formula & space group & case & method & remark & result \\
\hline
WC & P-6m2 & WC-type structure, in uniaxial strain normal to (11-20), lateral lattice held & r2SCAN meta-GGA & - & volume strain εV in tension at ε = 36% 36.0 % \\
trimolybdenum silicide (Mo3Si) & Pm-3n & substitutional Cd impurity at the Mo site (CdMo), chemical-potential range limited by precipitation of the pure elements or by vacancies forming spontaneously, without other compounds as competing phases & r2SCAN meta-GGA & not checked against measurements & Cd impurity formation energy in the Mo-rich limit, referenced to bulk Cd 3.43 eV; Cd impurity formation energy in the Si-rich limit, referenced to bulk Cd 2.99 eV \\
intermediate formed during F⁻-induced Ga–N scission of the GaN model cluster GaCl2(H2O)-NHGa(OH)2(H2O) in water & - & 3 further explicit waters, etchant at 1 mol/L, a path on which the metal first binds the new group; at this point: with the bond whole and a new group other than water on the metal & B3LYP-D4/C-PCM & - & distance between the central Ga and the leaving N 1.938 Å; Ga–F bond distance (new bond) 1.833 Å; ∠(new ligand–central atom–leaving group) 108 ° \\
reaction of WOCl4(g) with 10 SiH3Cl(g) to give WSi2(s), 7 SiCl2(g), SiO(g) and 15 H2(g) & - & - & CCSD(T) with measured sublimation enthalpies and rev-vdW-DF2's formation energy of the solid & - & enthalpy of reaction at 298 K 7.61 eV \\